Relaxed structures from a DFT study of a Ga vacancy near the interface of pseudomorphic In0.5Ga0.5As on InP(001)

They can include metastable forms and reference structures, such as a clean host or a free molecule. Learned potentials proposed many of the starting structures, and made any amorphous part.

A periodic cell (As56Ga23In72P40, charge -1), relaxed in r2SCAN:
191
Lattice="11.8138 0 0 0 11.8138 0 0 0 35.5036" pbc="T T T"
As 4.389 1.569 0.776
As 10.3 1.554 0.774
As 1.55 4.332 0.779
As 7.452 4.333 0.775
As 4.393 7.469 0.773
As 10.3 7.471 0.781
As 1.548 10.241 0.778
As 7.466 10.239 0.782
In 5.936 0.007 2.221
Ga 8.875 2.939 2.248
In 0.02 5.902 2.231
In 5.925 5.905 2.231
In 0.016 11.804 2.236
Ga 2.972 2.95 2.267
Ga 2.979 8.858 2.255
Ga 8.887 8.853 2.273
As 1.625 1.452 3.709
As 7.522 1.472 3.712
As 4.329 4.441 3.713
As 10.227 4.423 3.686
As 1.631 7.365 3.697
As 7.53 7.356 3.711
As 4.345 10.349 3.686
As 10.232 10.351 3.724
Ga 8.86 0.001 5.203
In 0.005 2.938 5.166
In 5.934 2.969 5.199
Ga 2.984 5.914 5.192
Ga 8.881 5.868 5.183
In 0.04 8.854 5.178
In 5.948 8.877 5.171
Ga 3.003 11.808 5.177
As 10.248 1.454 6.65
As 1.604 4.426 6.617
As 4.363 7.39 6.637
As 10.242 7.35 6.598
As 1.678 10.319 6.62
As 4.357 1.463 6.655
As 7.511 4.438 6.701
As 7.534 10.327 6.667
Ga 8.903 2.928 8.134
Ga 2.96 2.953 8.082
In 0.019 5.91 8.095
Ga 3.039 8.87 8.136
Ga 8.977 8.855 8.121
In 0.009 11.699 8.087
In 5.965 6.002 8.189
In 5.909 11.765 8.165
As 1.572 1.468 9.502
As 4.283 4.488 9.522
As 1.61 7.4 9.546
As 10.215 4.453 9.569
As 10.155 10.406 9.561
As 7.429 1.524 9.655
As 7.502 7.542 9.665
As 4.401 10.281 9.693
In 11.797 8.951 10.895
Ga 2.949 0.025 10.968
In 11.783 2.916 10.993
In 5.804 3.03 11.037
Ga 8.8 5.928 10.998
Ga 2.96 5.955 11.013
As 8.204 0.063 11.548
In 6.248 9.224 11.46
As 10.24 7.395 12.412
As 4.366 7.46 12.405
As 1.579 10.357 12.441
As 4.254 1.491 12.474
As 10.095 1.499 12.471
As 1.554 4.445 12.45
As 7.466 4.456 12.494
In 6.173 11.788 13.505
Ga 2.894 2.959 13.912
In 5.82 5.912 13.917
Ga 2.998 8.892 13.878
In 11.753 11.806 13.874
Ga 8.825 2.986 13.971
In -0.001 5.929 13.954
Ga 8.97 8.592 14.09
As 4.425 10.42 15.22
As 1.539 1.487 15.368
As 7.446 1.468 15.358
As 4.261 4.397 15.399
As 10.211 4.436 15.417
As 1.608 7.449 15.371
As 10.143 10.322 15.361
As 7.424 7.34 15.461
Ga 2.991 11.803 16.718
Ga 8.797 0.025 16.822
Ga 2.929 5.925 16.815
In 5.845 8.94 16.844
In 5.872 2.924 16.863
In 11.8 2.952 16.893
Ga 8.847 5.876 16.878
In 11.795 8.862 16.866
As 4.325 1.369 18.299
As 10.253 1.372 18.307
As 1.526 4.538 18.312
As 7.411 4.494 18.323
As 4.356 7.31 18.289
As 10.256 7.301 18.319
As 7.425 10.435 18.319
As 1.551 10.451 18.255
In 2.928 8.866 19.846
In 5.878 0.007 19.908
In 8.843 2.939 19.876
In 2.938 2.957 19.862
In 5.889 5.922 19.901
In 11.8 5.911 19.918
In 8.844 8.871 19.876
In 0.01 11.812 19.888
P 1.459 1.5 21.371
P 7.357 1.49 21.381
P 4.426 4.414 21.367
P 10.329 4.406 21.373
P 1.46 7.412 21.372
P 7.364 7.407 21.375
P 4.414 10.313 21.368
P 10.347 10.323 21.366
In 2.943 0.002 22.832
In 2.945 5.91 22.83
In 8.849 5.908 22.834
In 8.856 11.812 22.831
In 5.896 2.96 22.871
In 11.804 2.954 22.871
In 5.891 8.864 22.869
In 11.805 8.865 22.872
P 4.418 1.47 24.332
P 10.324 1.469 24.334
P 1.476 4.438 24.331
P 7.382 4.438 24.335
P 4.417 7.375 24.334
P 10.325 7.376 24.331
P 1.476 10.346 24.335
P 7.383 10.342 24.33
In 5.905 0.002 25.81
In 11.809 0.001 25.815
In 2.949 2.955 25.813
In 8.856 2.954 25.814
In 5.902 5.909 25.815
In 11.811 5.908 25.812
In 2.95 8.862 25.814
In 8.855 8.86 25.812
P 1.474 1.476 27.293
P 7.381 1.475 27.292
P 4.43 4.429 27.293
P 10.338 4.429 27.291
P 1.475 7.382 27.292
P 7.381 7.382 27.293
P 4.433 10.337 27.29
P 10.337 10.335 27.292
In 2.957 0 28.774
In 8.862 0 28.776
In 0.001 2.954 28.774
In 5.909 2.953 28.775
In 2.955 5.907 28.776
In 8.863 5.906 28.775
In 0.002 8.86 28.774
In 5.909 8.861 28.774
P 10.337 7.388 30.25
P 1.489 10.326 30.25
P 4.43 1.481 30.251
P 10.336 1.482 30.251
P 1.486 4.42 30.251
P 7.395 4.419 30.252
P 4.43 7.39 30.251
P 7.394 10.327 30.252
In 0.007 5.905 31.717
In 5.915 5.908 31.716
In 0.009 11.812 31.715
In 5.914 11.812 31.717
In 2.96 2.952 31.755
In 8.868 2.952 31.759
In 2.962 8.86 31.759
In 8.868 8.857 31.755
P 7.388 1.449 33.214
P 1.482 1.45 33.211
P 10.354 4.449 33.215
P 4.446 4.451 33.208
P 1.481 7.356 33.212
P 7.39 7.358 33.214
P 4.448 10.357 33.216
P 10.357 10.353 33.208
In 2.965 -0.001 34.73
In 0.014 2.95 34.678
In 5.918 2.953 34.673
In 2.966 5.903 34.727
In 8.874 5.905 34.731
In 0.014 8.857 34.678
In 5.925 8.861 34.681
In 8.877 11.805 34.724

A periodic cell (As56Ga23In72P40, charge -1), relaxed in r2SCAN:
191
Lattice="11.8138 0 0 0 11.8138 0 0 0 35.5036" pbc="T T T"
As 4.358 1.574 0.778
As 10.254 1.575 0.782
As 1.513 4.346 0.773
As 7.42 4.343 0.78
As 4.356 7.483 0.779
As 10.268 7.481 0.775
As 1.517 10.246 0.776
As 7.42 10.26 0.773
In 5.89 0.01 2.236
In 5.886 5.912 2.231
In 11.794 5.91 2.231
Ga 8.845 8.876 2.247
In 11.784 11.807 2.221
Ga 2.927 2.957 2.255
Ga 8.833 2.961 2.273
Ga 2.934 8.864 2.267
As 1.561 1.466 3.685
As 7.488 1.463 3.724
As 4.276 4.449 3.698
As 10.189 4.459 3.711
As 1.577 7.373 3.713
As 7.493 7.392 3.685
As 10.198 10.343 3.712
As 4.281 10.362 3.709
Ga 2.903 0.007 5.177
Ga 8.86 0 5.203
In 11.772 2.938 5.171
In 5.866 2.96 5.178
Ga 2.922 5.9 5.192
Ga 8.838 5.947 5.182
In 11.785 8.845 5.199
In 5.901 8.876 5.165
As 4.229 1.495 6.621
As 1.543 4.424 6.637
As 7.478 4.465 6.598
As 4.303 7.389 6.617
As 7.472 10.36 6.65
As 10.186 1.488 6.667
As 10.209 7.375 6.701
As 1.55 10.351 6.655
In 5.899 0.115 8.088
Ga 2.868 2.945 8.136
Ga 8.744 2.961 8.12
In 5.887 5.904 8.095
Ga 2.946 8.861 8.081
Ga 8.816 8.885 8.134
In 11.811 0.049 8.164
In 11.756 5.812 8.19
As 4.296 4.415 9.546
As 1.623 7.327 9.521
As 4.335 10.346 9.503
As 7.565 1.411 9.56
As 7.505 7.361 9.568
As 1.505 1.532 9.693
As 10.218 4.272 9.666
As 10.292 10.289 9.653
In 5.923 2.865 10.895
Ga 2.946 5.861 11.013
Ga 8.921 5.887 10.998
In 0.102 8.784 11.037
In 5.938 8.898 10.993
Ga 2.958 11.789 10.968
In 11.475 2.591 11.46
As 9.514 11.748 11.546
As 4.328 1.458 12.441
As 1.54 4.356 12.405
As 7.479 4.421 12.412
As 4.353 7.37 12.451
As 10.253 7.358 12.495
As 1.652 10.323 12.474
As 7.624 10.314 12.473
In 11.547 0.027 13.503
In 5.967 0.008 13.875
Ga 2.909 2.923 13.878
In 0.086 5.902 13.918
Ga 3.012 8.856 13.913
In 5.907 5.887 13.956
Ga 8.895 8.828 13.972
Ga 8.746 3.227 14.092
As 1.48 1.395 15.218
As 7.576 1.494 15.361
As 4.297 4.366 15.372
As 1.645 7.418 15.4
As 7.509 7.379 15.419
As 4.367 10.328 15.369
As 10.274 10.347 15.358
As 10.296 4.476 15.462
Ga 2.913 0.012 16.718
In 0.06 2.875 16.844
Ga 2.976 5.889 16.816
Ga 8.922 11.79 16.821
In 5.924 2.953 16.867
Ga 8.873 5.939 16.879
In 0.034 8.891 16.862
In 5.919 8.864 16.893
As 4.354 1.364 18.255
As 10.294 1.379 18.319
As 1.549 4.505 18.289
As 7.463 4.515 18.32
As 4.379 7.277 18.313
As 10.309 7.322 18.323
As 1.58 10.446 18.299
As 7.467 10.444 18.307
In 2.977 2.949 19.846
In 5.896 0.002 19.888
In 8.875 2.944 19.877
In 0.017 5.893 19.902
In 5.919 5.904 19.919
In 2.967 8.858 19.862
In 8.876 8.876 19.876
In 0.027 11.808 19.908
P 1.491 1.502 21.368
P 7.372 1.491 21.366
P 4.445 4.403 21.372
P 10.355 4.408 21.375
P 1.479 7.4 21.367
P 7.391 7.409 21.373
P 4.447 10.315 21.371
P 10.362 10.324 21.381
In 8.863 0.003 22.831
In 2.961 5.905 22.83
In 8.87 5.907 22.834
In 2.963 11.813 22.832
In 5.914 2.95 22.873
In 0.014 2.951 22.869
In 0.01 8.854 22.871
In 5.916 8.861 22.871
P 4.43 1.469 24.335
P 10.336 1.473 24.33
P 1.489 4.439 24.334
P 7.394 4.439 24.332
P 4.429 7.377 24.331
P 10.338 7.377 24.335
P 1.488 10.344 24.332
P 7.395 10.346 24.334
In 5.91 0 25.815
In 2.956 2.953 25.814
In 8.864 2.955 25.813
In 0.004 5.906 25.815
In 5.909 5.907 25.812
In 2.957 8.86 25.813
In 8.864 8.861 25.814
In 0.001 11.813 25.81
P 1.473 1.478 27.29
P 7.383 1.48 27.292
P 4.431 4.433 27.292
P 10.338 4.433 27.293
P 1.476 7.386 27.293
P 7.381 7.386 27.291
P 4.431 10.339 27.293
P 10.338 10.34 27.292
In 2.949 0.001 28.774
In 8.858 0.001 28.776
In 5.904 2.955 28.774
In 11.811 2.953 28.774
In 2.951 5.907 28.776
In 8.857 5.909 28.775
In 5.905 8.861 28.774
In 11.811 8.861 28.775
P 7.383 4.427 30.25
P 4.417 1.489 30.25
P 10.326 1.488 30.252
P 1.476 4.425 30.251
P 4.419 7.395 30.251
P 10.325 7.395 30.252
P 1.476 10.333 30.251
P 7.383 10.332 30.251
In 5.897 0.002 31.714
In 11.806 0.002 31.717
In 5.899 5.91 31.717
In 11.804 5.907 31.716
In 2.944 2.955 31.759
In 8.851 2.958 31.755
In 2.946 8.863 31.755
In 8.852 8.863 31.759
P 1.458 1.458 33.216
P 7.363 1.462 33.208
P 4.425 4.458 33.212
P 10.33 4.456 33.213
P 1.46 7.364 33.208
P 7.366 7.365 33.215
P 4.425 10.364 33.211
P 10.331 10.366 33.214
In 2.941 0.002 34.73
In 8.843 0.01 34.724
In 5.892 2.957 34.677
In 11.795 2.953 34.681
In 2.94 5.912 34.727
In 8.846 5.909 34.731
In 5.892 8.865 34.678
In 11.802 8.861 34.673

A periodic cell (As56Ga23In72P40, net moment 1 μB), relaxed in r2SCAN:
191
Lattice="11.8138 0 0 0 11.8138 0 0 0 35.5036" pbc="T T T"
As 4.375 1.572 0.777
As 10.284 1.57 0.781
As 1.533 4.339 0.778
As 7.44 4.338 0.777
As 4.375 7.479 0.778
As 10.281 7.48 0.777
As 1.533 10.246 0.777
As 7.438 10.248 0.781
In 0.004 0 2.225
In 5.904 0.005 2.224
In 5.908 5.91 2.218
In 11.812 5.909 2.218
Ga 2.954 2.955 2.254
Ga 8.856 2.952 2.255
Ga 2.953 8.863 2.254
Ga 8.864 8.866 2.255
As 1.611 1.461 3.708
As 7.508 1.459 3.707
As 4.306 4.449 3.702
As 10.214 4.446 3.699
As 1.602 7.368 3.702
As 7.507 7.373 3.698
As 4.298 10.357 3.707
As 10.214 10.358 3.707
Ga 2.955 0.002 5.206
Ga 8.861 0.002 5.199
In -0.001 2.949 5.159
In 5.904 2.952 5.165
Ga 2.954 5.908 5.186
Ga 8.859 5.909 5.175
In 0.004 8.866 5.165
In 5.908 8.869 5.159
As 10.227 1.485 6.637
As 1.593 4.425 6.631
As 7.489 4.442 6.626
As 4.316 7.391 6.631
As 10.234 7.375 6.625
As 7.497 10.331 6.637
As 4.332 1.474 6.658
As 1.579 10.342 6.657
Ga 2.937 2.937 8.113
Ga 8.842 2.956 8.111
In 0.001 5.901 8.116
In 5.906 5.916 8.117
Ga 2.971 8.879 8.113
Ga 8.88 8.861 8.112
In 5.968 0.028 8.168
In 11.753 11.786 8.167
As 1.561 1.488 9.573
As 7.622 1.452 9.607
As 4.316 4.416 9.553
As 10.234 4.417 9.562
As 1.598 7.395 9.554
As 7.489 7.399 9.564
As 4.349 10.326 9.575
As 10.107 10.362 9.611
Ga 2.953 0 10.999
In 5.96 2.922 11.01
Ga 2.957 5.906 11.038
Ga 8.861 5.908 11.002
In 11.764 8.888 11.011
In 11.741 2.896 11.127
In 5.984 8.923 11.133
As 10.023 1.35 12.312
As 7.712 10.471 12.304
As 4.35 1.444 12.464
As 1.592 4.428 12.469
As 7.505 4.444 12.481
As 4.321 7.384 12.468
As 10.218 7.369 12.482
As 1.561 10.364 12.466
In 11.719 0.07 13.878
Ga 2.965 2.936 13.908
Ga 8.937 2.919 13.865
Ga 2.944 8.873 13.909
Ga 8.777 8.896 13.862
In 6.003 11.734 13.876
In 0.004 5.902 13.966
In 5.903 5.908 13.967
As 1.582 1.488 15.362
As 7.522 1.498 15.357
As 4.308 4.391 15.396
As 10.215 4.402 15.399
As 1.603 7.416 15.396
As 7.509 7.406 15.398
As 4.329 10.318 15.362
As 10.201 10.308 15.359
Ga 2.954 5.904 16.831
Ga 8.86 5.905 16.829
Ga 2.955 11.81 16.798
Ga 8.862 11.811 16.804
In 0.006 2.946 16.884
In 5.918 2.928 16.876
In 5.902 8.86 16.885
In 11.803 8.878 16.875
As 4.361 1.372 18.302
As 10.275 1.371 18.307
As 1.541 4.524 18.314
As 7.449 4.514 18.308
As 4.367 7.282 18.315
As 10.274 7.292 18.309
As 1.548 10.434 18.302
As 7.448 10.436 18.306
In 2.957 2.95 19.874
In 8.866 2.946 19.873
In 5.91 5.897 19.921
In 11.812 5.91 19.921
In 2.952 8.858 19.874
In 8.857 8.862 19.873
In 0.004 11.812 19.916
In 5.905 11.809 19.917
P 1.472 1.496 21.377
P 7.376 1.494 21.375
P 4.438 4.403 21.379
P 10.345 4.406 21.376
P 1.47 7.404 21.379
P 7.377 7.401 21.376
P 4.436 10.312 21.378
P 10.346 10.313 21.375
In 2.954 5.904 22.841
In 8.861 5.904 22.84
In 2.954 11.811 22.841
In 8.861 11.811 22.838
In 5.91 2.949 22.881
In 0.001 2.952 22.879
In -0.001 8.859 22.88
In 5.907 8.856 22.879
P 4.425 1.467 24.339
P 10.332 1.468 24.336
P 1.483 4.436 24.338
P 7.39 4.436 24.338
P 4.425 7.374 24.338
P 10.331 7.374 24.338
P 1.482 10.343 24.338
P 7.39 10.342 24.336
In 0 -0.001 25.818
In 2.955 2.952 25.818
In 8.862 2.952 25.818
In 0.001 5.905 25.818
In 5.908 5.905 25.818
In 2.954 8.859 25.818
In 8.861 8.859 25.818
In 5.908 11.811 25.818
P 1.476 1.476 27.296
P 7.383 1.476 27.296
P 4.432 4.429 27.296
P 10.339 4.429 27.296
P 1.476 7.383 27.296
P 7.383 7.383 27.296
P 4.432 10.336 27.296
P 10.339 10.337 27.296
In 2.954 0 28.777
In 8.861 0 28.776
In 0.001 2.953 28.775
In 5.908 2.953 28.775
In 2.954 5.907 28.777
In 8.861 5.907 28.776
In 0.001 8.86 28.775
In 5.908 8.86 28.776
P 4.425 1.485 30.254
P 10.332 1.485 30.254
P 1.483 4.423 30.254
P 7.39 4.423 30.254
P 4.425 7.392 30.254
P 10.332 7.392 30.254
P 1.483 10.33 30.254
P 7.39 10.33 30.254
In 0 0.001 31.714
In 5.908 0.001 31.714
In 0.001 5.907 31.714
In 5.908 5.908 31.713
In 2.954 2.954 31.754
In 8.861 2.954 31.754
In 2.955 8.861 31.754
In 8.861 8.861 31.754
P 1.47 1.455 33.215
P 7.379 1.455 33.215
P 4.437 4.455 33.214
P 10.344 4.455 33.215
P 1.471 7.362 33.214
P 7.378 7.362 33.215
P 4.437 10.362 33.215
P 10.343 10.362 33.215
In 2.954 0.002 34.723
In 8.861 0.002 34.725
In 5.907 2.956 34.669
In 11.813 2.954 34.671
In 2.954 5.909 34.723
In 8.861 5.909 34.723
In 0.001 8.862 34.669
In 5.909 8.864 34.671

A periodic cell (As56Ga23In72P40, charge +1), relaxed in r2SCAN:
191
Lattice="11.8138 0 0 0 11.8138 0 0 0 35.5036" pbc="T T T"
As 4.397 1.524 0.795
As 10.303 1.522 0.774
As 1.552 4.287 0.784
As 7.465 4.288 0.786
As 4.394 7.437 0.773
As 10.309 7.409 0.799
As 1.556 10.201 0.78
As 7.461 10.195 0.783
Ga 8.879 2.885 2.249
In 0.011 5.819 2.246
In 5.918 5.857 2.203
Ga 2.973 8.809 2.245
Ga 8.885 8.804 2.244
In 0.027 11.774 2.213
In 5.937 11.764 2.225
Ga 2.963 2.9 2.26
As 1.622 1.402 3.727
As 7.543 1.402 3.727
As 10.258 4.3 3.744
As 4.326 4.394 3.696
As 1.621 7.308 3.692
As 7.54 7.294 3.696
As 4.319 10.311 3.705
As 10.23 10.312 3.691
In 5.921 2.9 5.148
Ga 8.871 5.776 5.134
In 5.919 8.794 5.114
In 0.056 8.855 5.117
Ga 2.966 5.843 5.161
Ga 2.971 11.764 5.204
Ga 8.932 11.779 5.194
In 0 2.779 5.272
As 10.295 7.269 6.534
As 1.599 4.368 6.623
As 4.354 7.315 6.601
As 7.504 10.322 6.629
As 4.352 1.435 6.656
As 7.535 4.328 6.654
As 1.596 10.304 6.653
As 10.299 1.232 6.84
Ga 8.616 8.496 7.741
Ga 2.971 8.791 8.024
Ga 2.933 2.892 8.09
Ga 8.925 2.865 8.117
In 5.903 5.819 8.078
In 0.048 5.856 8.117
In 5.905 11.762 8.164
In 11.743 11.36 8.46
As 1.534 1.418 9.525
As 1.577 7.428 9.532
As 7.469 1.501 9.648
As 4.267 4.417 9.552
As 10.215 4.423 9.558
As 7.472 7.38 9.551
As 4.244 10.327 9.55
In 11.75 9.259 10.574
As 8.951 0.017 11.012
Ga 2.925 0.058 11.031
In 0.014 2.953 10.999
Ga 2.931 5.957 10.992
Ga 8.914 5.971 11.003
In 5.894 8.937 10.994
In 5.869 3.039 11.092
As 10.287 7.634 12.244
As 1.522 10.383 12.409
As 4.274 1.535 12.495
As 10.157 1.56 12.536
As 1.553 4.504 12.46
As 7.489 4.557 12.472
As 4.313 7.428 12.458
As 7.445 10.488 12.498
In 11.78 6.091 13.84
Ga 8.898 8.944 13.846
Ga 2.913 3.034 13.923
Ga 2.907 8.918 13.868
In 11.806 0.024 13.964
In 5.843 0.121 14.029
Ga 8.796 3.085 13.959
In 5.885 5.988 13.988
As 10.22 4.548 15.338
As 1.56 1.578 15.388
As 7.491 1.592 15.429
As 4.289 4.46 15.401
As 1.58 7.481 15.375
As 7.516 7.52 15.353
As 4.257 10.357 15.382
As 10.194 10.364 15.4
Ga 2.917 0.059 16.825
Ga 8.85 0.064 16.839
Ga 2.931 5.969 16.82
Ga 8.851 6 16.809
In 5.879 3.026 16.935
In 11.783 3.058 16.872
In 5.893 8.932 16.883
In 11.802 8.915 16.904
As 4.338 1.423 18.316
As 10.265 1.456 18.298
As 1.529 4.591 18.311
As 7.449 4.609 18.304
As 4.357 7.342 18.297
As 10.26 7.342 18.32
As 1.526 10.492 18.318
As 7.433 10.498 18.313
In 5.886 0.048 19.932
In 11.796 0.062 19.921
In 2.931 3.001 19.88
In 8.843 3.011 19.876
In 5.892 5.961 19.923
In 11.798 5.954 19.932
In 2.945 8.907 19.875
In 8.842 8.913 19.881
P 1.461 1.539 21.381
P 7.369 1.543 21.372
P 4.431 4.447 21.37
P 10.336 4.445 21.38
P 1.466 7.446 21.375
P 7.369 7.447 21.379
P 4.429 10.35 21.38
P 10.337 10.361 21.371
In 2.944 0.031 22.846
In 8.85 0.035 22.842
In 2.946 5.938 22.842
In 8.851 5.94 22.845
In 5.897 2.988 22.882
In 11.803 2.985 22.889
In 5.899 8.892 22.888
In 11.806 8.896 22.878
P 4.424 1.492 24.337
P 10.328 1.491 24.339
P 1.482 4.461 24.338
P 7.388 4.461 24.338
P 4.423 7.397 24.339
P 10.332 7.401 24.334
P 1.48 10.367 24.338
P 7.389 10.37 24.338
In 5.904 0.017 25.822
In 11.809 0.016 25.822
In 2.95 2.969 25.821
In 8.856 2.97 25.822
In 5.903 5.923 25.822
In 11.811 5.924 25.82
In 2.95 8.876 25.821
In 8.858 8.877 25.819
P 1.479 1.483 27.297
P 7.386 1.483 27.299
P 4.436 4.437 27.298
P 10.343 4.437 27.297
P 1.479 7.39 27.298
P 7.387 7.391 27.297
P 4.436 10.344 27.297
P 10.342 10.344 27.298
In 2.954 0 28.778
In 8.863 0 28.78
In 0.001 2.953 28.779
In 5.908 2.954 28.778
In 2.955 5.907 28.779
In 8.861 5.907 28.777
In 0.002 8.861 28.777
In 5.909 8.861 28.778
P 4.433 1.476 30.257
P 10.341 1.473 30.261
P 1.491 4.413 30.258
P 7.398 4.413 30.258
P 4.434 7.382 30.258
P 10.34 7.382 30.256
P 1.491 10.32 30.258
P 7.399 10.32 30.258
In 0.006 5.892 31.713
In 5.913 5.891 31.717
In 0.007 11.795 31.72
In 5.914 11.801 31.713
In 2.96 2.938 31.756
In 8.865 2.938 31.756
In 2.959 8.845 31.755
In 8.868 8.843 31.755
P 1.486 1.428 33.221
P 7.389 1.429 33.222
P 4.449 4.428 33.223
P 10.356 4.43 33.216
P 1.483 7.335 33.218
P 7.393 7.335 33.22
P 4.45 10.338 33.216
P 10.359 10.327 33.225
In 0.009 2.924 34.666
In 5.914 2.921 34.676
In 2.958 5.874 34.723
In 8.87 5.873 34.723
In 0.01 8.818 34.681
In 5.917 8.833 34.664
In 2.969 11.784 34.725
In 8.87 11.777 34.719

A periodic cell (As56Ga23In72P40, charge +1), relaxed in r2SCAN:
191
Lattice="11.8138 0 0 0 11.8138 0 0 0 35.5036" pbc="T T T"
As 4.349 1.616 0.785
As 10.258 1.622 0.787
As 1.512 4.381 0.778
As 7.41 4.409 0.803
As 4.354 7.53 0.788
As 10.254 7.529 0.79
As 1.509 10.294 0.799
As 7.416 10.295 0.778
In 5.878 0.044 2.217
In 11.782 0.054 2.229
Ga 8.834 3.013 2.249
In 11.801 5.961 2.207
Ga 2.932 3.008 2.25
In 5.894 5.999 2.25
Ga 2.942 8.917 2.264
Ga 8.84 8.931 2.254
As 1.585 1.507 3.71
As 7.488 1.506 3.696
As 4.283 4.51 3.696
As 10.178 4.524 3.699
As 1.579 7.424 3.701
As 7.46 7.518 3.748
As 4.282 10.416 3.731
As 10.176 10.416 3.731
In 5.848 2.963 5.121
In 11.799 3.025 5.118
Ga 8.846 6.041 5.138
Ga 8.787 0.038 5.199
Ga 2.933 0.054 5.209
Ga 2.939 5.974 5.165
In 11.797 8.919 5.153
In 5.903 9.04 5.277
As 7.425 4.547 6.539
As 10.216 1.494 6.633
As 1.552 4.501 6.606
As 4.307 7.448 6.628
As 4.31 1.512 6.658
As 10.184 7.488 6.657
As 1.554 10.381 6.661
As 7.42 10.585 6.845
Ga 9.104 3.321 7.745
Ga 2.935 3.024 8.028
In 0.003 5.998 8.081
In 5.857 5.96 8.122
Ga 2.973 8.925 8.096
Ga 8.793 8.951 8.121
In 0 0.055 8.168
In 5.979 0.459 8.466
As 4.328 4.389 9.538
As 4.373 10.399 9.53
As 1.662 1.489 9.555
As 10.248 4.437 9.555
As 1.637 7.401 9.556
As 7.504 7.394 9.562
As 10.248 10.316 9.653
In 5.971 2.559 10.578
In 0.01 2.878 10.998
Ga 8.806 5.846 11.007
Ga 2.973 5.859 10.996
In 5.89 8.863 11.004
Ga 2.982 11.758 11.035
As 8.765 11.796 11.02
In 0.035 8.778 11.097
As 7.434 4.182 12.249
As 4.385 1.433 12.413
As 10.272 1.327 12.502
As 1.592 4.387 12.463
As 4.352 7.312 12.465
As 10.231 7.258 12.477
As 1.632 10.281 12.5
As 7.561 10.253 12.544
In 5.938 5.723 13.844
Ga 2.999 2.897 13.873
Ga 8.821 2.871 13.851
Ga 2.992 8.782 13.928
In 0.02 5.825 13.992
Ga 8.924 8.728 13.966
In 0.061 11.692 14.032
In 5.913 11.791 13.968
As 7.499 7.266 15.343
As 1.648 1.457 15.386
As 7.525 1.451 15.404
As 4.326 4.334 15.38
As 10.203 4.295 15.358
As 1.617 7.354 15.406
As 4.345 10.237 15.393
As 10.228 10.222 15.434
Ga 2.975 5.845 16.825
Ga 8.868 5.813 16.815
Ga 2.987 11.755 16.829
Ga 8.869 11.75 16.844
In 0.012 2.881 16.888
In 5.917 2.898 16.908
In 0.027 8.787 16.939
In 5.936 8.756 16.876
As 4.379 1.321 18.323
As 10.286 1.316 18.318
As 1.549 4.471 18.302
As 7.46 4.471 18.325
As 4.377 7.222 18.316
As 10.27 7.205 18.309
As 1.567 10.39 18.321
As 7.455 10.357 18.303
In 2.961 2.906 19.88
In 8.877 2.899 19.887
In 0.013 5.85 19.928
In 5.921 5.858 19.937
In 2.974 8.811 19.886
In 8.876 8.801 19.881
In 0.019 11.764 19.936
In 5.923 11.75 19.926
P 1.476 1.462 21.384
P 7.383 1.451 21.376
P 4.44 4.366 21.38
P 10.351 4.364 21.384
P 1.475 7.364 21.375
P 7.383 7.367 21.385
P 4.445 10.273 21.386
P 10.351 10.269 21.377
In 2.96 5.874 22.847
In 8.869 5.872 22.85
In 2.962 11.781 22.85
In 8.87 11.776 22.846
In 0.008 2.92 22.893
In 5.914 2.915 22.884
In 0.01 8.824 22.887
In 5.917 8.827 22.894
P 4.425 1.446 24.343
P 10.33 1.443 24.343
P 1.483 4.416 24.343
P 7.388 4.412 24.34
P 4.423 7.352 24.343
P 10.332 7.352 24.343
P 1.482 10.321 24.342
P 7.391 10.322 24.344
In 2.957 2.938 25.826
In 8.862 2.936 25.824
In 0.003 5.891 25.827
In 5.91 5.889 25.825
In 2.956 8.844 25.826
In 8.864 8.844 25.827
In 0.003 11.796 25.826
In 5.91 11.798 25.826
P 1.469 1.471 27.302
P 7.376 1.471 27.302
P 4.426 4.425 27.303
P 10.332 4.424 27.301
P 1.47 7.378 27.302
P 7.376 7.378 27.302
P 4.426 10.332 27.302
P 10.333 10.332 27.304
In 2.951 0.002 28.783
In 8.857 0.002 28.784
In 5.904 2.955 28.782
In 11.81 2.955 28.783
In 2.95 5.909 28.784
In 8.858 5.909 28.782
In 5.905 8.863 28.784
In 11.811 8.861 28.782
P 4.414 1.497 30.262
P 10.319 1.497 30.263
P 1.471 4.435 30.263
P 7.378 4.435 30.26
P 4.413 7.404 30.262
P 10.321 7.404 30.262
P 1.472 10.341 30.261
P 7.377 10.344 30.266
In 5.898 0.023 31.724
In 11.805 0.018 31.717
In 5.899 5.925 31.717
In 11.806 5.927 31.721
In 2.946 2.973 31.76
In 8.851 2.975 31.759
In 2.945 8.88 31.76
In 8.854 8.881 31.76
P 1.454 1.48 33.221
P 7.358 1.493 33.23
P 4.421 4.484 33.223
P 10.326 4.484 33.224
P 1.454 7.391 33.227
P 7.362 7.388 33.221
P 4.418 10.39 33.225
P 10.328 10.391 33.226
In 2.936 0.035 34.728
In 8.847 0.042 34.724
In 5.893 3.002 34.686
In 11.8 2.986 34.669
In 2.945 5.946 34.727
In 8.847 5.946 34.727
In 5.895 8.895 34.67
In 11.802 8.899 34.681
